| compound | case | theory | remark | energy spacing between the highest and second-highest valence bands at K [meV] | interlayer electrostatic potential difference (top minus bottom, averaged over each layer's atoms) [mV] |
|---|---|---|---|---|---|
| 0°-aligned WSe2/WSe2 bilayer (bottom layer AbA, top layer BcB) | under a vertical pressure of 4 GPa, sites lettered from the bottom, anions in capitals | HSE06 on r2SCAN+rVV10 geometries | not checked against measurements | 112 | -90.2 |
| 0°-aligned MoSe2/MoSe2 bilayer (bottom layer AbA, top layer BcB) | at +2% biaxial strain, sites lettered from the bottom, anions in capitals | HSE06 on r2SCAN+rVV10 geometries | not checked against measurements | 58 | -51.8 |
| 0°-aligned WS2/WS2 bilayer (bottom layer AbA, top layer BcB) | at -4% biaxial strain, sites lettered from the bottom, anions in capitals | HSE06 on r2SCAN+rVV10 geometries | not checked against measurements | 41 | -34.9 |